chalcopyrite MgGeAs2(100) on hexagonal ZnO(10-10) by r2SCAN+rVV10 → W_sep 1.32 J/m², minimum distance across the interface d_min 1.94 Å, interface dipole potential 0.650 eV